First-principles data

DFT-HSE06 predicts that a missing Ge atom close to the GeO$_2$/Ge(001) heterointerface (0.9 Å into the Ge from interface 1, at a site bonded to 2 Ge + 2 O) (remark: one site in one model; one charge is only metastable; the defect moves or rebonds away from this site; includes a wider rearrangement of the stack; not converged with the cell's size; this method missed its lab check) has a Fermi level above the amorphous GeO$_2$ VBM at which charge states -2 and -4 have equal formation energy of 4.45 eV, an E$_C$ − E$_t$ (-2/-4, a-GeO$_2$) of 0.73 eV, an energy of the -3/-4 charge transition level above the valence-band maximum of germanium of 0.90 eV, a thermodynamic transition level (-3/-4), energy below the conduction band minimum of Ge of -0.23 eV, a Fermi level above the amorphous GeO$_2$ VBM at which charge states -3 and -4 have equal formation energy of 4.45 eV and an E$_C$ − E$_t$ (-3/-4, a-GeO$_2$) of 0.74 eV.